Calculated properties

| Crystal | Symmetry | System | Functional | Remark | Result |
|---|---|---|---|---|---|
| 4H-silicon carbide | P63mc | As substitutional on Si next to a N substitutional on C (As_Si–N_C) | HSE06 | - | binding energy (positive if they attract) (Fermi level at the valence band's top) -1.06 eV; binding energy (positive if they attract) (Fermi level at mid-gap) -1.06 eV; binding energy (positive if they attract) (Fermi level at the conduction band's bottom) 1.57 eV; binding energy (positive if they attract) (between neutral defects) 1.57 eV |
| wurtzite AlN | P63mc | vacancy of N next to interstitial H | PBE0 | - | binding energy (positive if they attract) (v_N(+1) + H_i(-1) → v_N–H_i(0)) 1.46 eV; binding energy (positive if they attract) (v_N(0) + H_i(-1) → v_N–H_i(-1)) 0.94 eV; binding energy (positive if they attract) (v_N(-1) + H_i(-1) → v_N–H_i(-2)) 0.45 eV |
| ferroelectric orthorhombic hafnium oxide | - | Mg substitutional on Hf next to a Si substitutional on Hf (Mg_Hf–Si_Hf) | PBE0 | the host may rearrange around Mg_Hf–Si_Hf(0); the host may rearrange around Mg_Hf(0) | binding energy (positive if they attract) (Mg_Hf(0) + Si_Hf(0) → Mg_Hf–Si_Hf(0)) 1.68 eV |
| h-boron nitride | P63/mmc | B antisite on the N site next to a N vacancy (B_N–V_N) | PBE0 | - | binding energy (positive if they attract) (B_N(0) + v_N(+1) → B_N–v_N(+1)) 0.82 eV; binding energy (positive if they attract) (B_N(0) + v_N(0) → B_N–v_N(0)) 2.02 eV |
| α-quartz silica | - | C substitutional on Si next to Cu at an interstitial site (C_Si–Cu_i) | HSE06 | C_Si–Cu_i(-3) can rearrange into a lower defect; the host may rearrange around C_Si–Cu_i(-3); some electrons of C_Si–Cu_i(-3) may be the host's own; C_Si–Cu_i(-3) may not be converged; C_Si–Cu_i can rearrange into a lower defect; some electrons of C_Si(-2) may be the host's own; the host may rearrange around C_Si(-2); the host may rearrange around Cu_i(-1) | binding energy (positive if they attract) (Fermi level at the conduction band's bottom) 1.81 eV |
| diamond cubic Si | Fd-3m | Al on Si's site next to a vacancy of Si | HSE06 | - | binding energy (positive if they attract) (Fermi level at the valence band's top) 1.63 eV; binding energy (positive if they attract) (Fermi level at mid-gap) 1.24 eV; binding energy (positive if they attract) (between neutral defects) 1.65 eV |
| IGZO | P2/m | N substitutional on O next to a Zn antisite on the Ga site (N_O–Zn_Ga), an ordered alloy | HSE06 | the host may rearrange around N_O–Zn_Ga(+4); N_O–Zn_Ga(+4) may not be converged; N_O(+5) may not be converged | binding energy (positive if they attract) (Fermi level at the valence band's top) 1.46 eV |
| beta-gallium oxide | C2/m | C substitutional on O next to a Ge substitutional on Ga (C_O–Ge_Ga) | HSE06 | - | binding energy (positive if they attract) (Fermi level at mid-gap) -0.30 eV; binding energy (positive if they attract) (Fermi level at the conduction band's bottom) 1.70 eV; binding energy (positive if they attract) (between neutral defects) 1.64 eV |
| rutile SnO2 | P42/mnm | N on O's site next to Sb on Sn's site | r2SCAN | N_O–Sb_Sn(+6) may not be converged; the host may rearrange around N_O–Sb_Sn(+6); N_O(+5) can rearrange into a lower defect; N_O(+5) may not be converged; the host may rearrange around N_O(+5) | binding energy (positive if they attract) (N_O(+5) + Sb_Sn(+1) → N_O–Sb_Sn(+6)) -0.69 eV |
| argutite (germanium dioxide) | - | Al substitutional on Ge next to a Ga substitutional on Ge (Al_Ge–Ga_Ge) | HSE06 | - | binding energy (positive if they attract) (Fermi level at mid-gap) -0.36 eV; binding energy (positive if they attract) (Fermi level at the conduction band's bottom) -0.36 eV; binding energy (positive if they attract) (between neutral defects) 0.25 eV |
| bixbyite indium oxide | Ia-3 | Hf substitutional on In next to a Zn substitutional on In (Hf_In–Zn_In) | PBE0 | - | binding energy (positive if they attract) (Hf_In(+1) + Zn_In(0) → Hf_In–Zn_In(+1)) 0.14 eV; binding energy (positive if they attract) (Hf_In(+1) + Zn_In(-1) → Hf_In–Zn_In(0)) 0.48 eV |
| monoclinic zirconia | - | Sc substitutional on Zr next to a Sc substitutional on Zr (Sc_Zr–Sc_Zr) | HSE06 | - | binding energy (positive if they attract) (Fermi level at mid-gap) -0.15 eV; binding energy (positive if they attract) (Fermi level at the conduction band's bottom) -0.15 eV; binding energy (positive if they attract) (between neutral defects) 1.22 eV |
| sapphire (alumina) | - | N substitutional on O next to a N substitutional on O (N_O–N_O) | PBE0 | - | binding energy (positive if they attract) (N_O(+1) + N_O(+1) → N_O–N_O(+2)) 2.88 eV; binding energy (positive if they attract) (N_O(0) + N_O(+1) → N_O–N_O(+1)) 2.04 eV; binding energy (positive if they attract) (N_O(0) + N_O(0) → N_O–N_O(0)) 0.97 eV; binding energy (positive if they attract) (N_O(-1) + N_O(0) → N_O–N_O(-1)) 0.31 eV; binding energy (positive if they attract) (N_O(-1) + N_O(-1) → N_O–N_O(-2)) -0.45 eV |
| HfZrO4 | Pc | Mg on Hf's site next to interstitial H, an ordered alloy | r2SCAN | the host may rearrange around Mg_Hf–H_i(+2); a lower state of Mg_Hf–H_i(+2) may be missing; the host may rearrange around Mg_Hf(+1); a lower state of Mg_Hf(+1) may be missing | binding energy (positive if they attract) (Mg_Hf(+1) + H_i(+1) → Mg_Hf–H_i(+2)) 0.56 eV |
| 2H-tungsten diselenide | - | Cl substitutional on Se next to a W vacancy (Cl_Se–V_W) | HSE06 | - | binding energy (positive if they attract) (Cl_Se(+1) + v_W(-1) → Cl_Se–v_W(0)) 1.71 eV; binding energy (positive if they attract) (Cl_Se(+1) + v_W(-2) → Cl_Se–v_W(-1)) 2.12 eV; binding energy (positive if they attract) (Cl_Se(0) + v_W(-2) → Cl_Se–v_W(-2)) 2.35 eV |
| cubic diamond (carbon) | - | substitutional B atom next to a substitutional Sn atom (B_C–Sn_C) | HSE06 | - | binding energy (positive if they attract) (Fermi level at the valence band's top) 2.64 eV; binding energy (positive if they attract) (Fermi level at mid-gap) -1.07 eV; binding energy (positive if they attract) (Fermi level at the conduction band's bottom) -1.07 eV; binding energy (positive if they attract) (between neutral defects) 1.37 eV |
| rhombohedral lanthanum aluminate | R-3c | Mg substitutional on Al next to a Mg substitutional on Al (Mg_Al–Mg_Al) | PBE0 | the host may rearrange around Mg_Al–Mg_Al(+2) | binding energy (positive if they attract) (Mg_Al(+1) + Mg_Al(+1) → Mg_Al–Mg_Al(+2)) 0.51 eV |
| diamond-cubic Ge | Fd-3m | Sn on Ge's site next to interstitial H | r2SCAN | - | binding energy (positive if they attract) (Sn_Ge(0) + H_i(+1) → Sn_Ge–H_i(+1)) -0.04 eV; binding energy (positive if they attract) (Sn_Ge(0) + H_i(-1) → Sn_Ge–H_i(-1)) 0.05 eV |